Calculated properties

crystal; case; functional; remark; equilibrium defect charge for any Fermi-level position in the band gap of 4H-SiC [e]
near-interface V_O at the 4H-SiC(11-20)/SiO2 interface; site in the amorphous SiO2 film, 2.2 Å off interface 2, CN = 2 (Si); HISS; "one site in one model; shallow levels aren't counted"; 0.00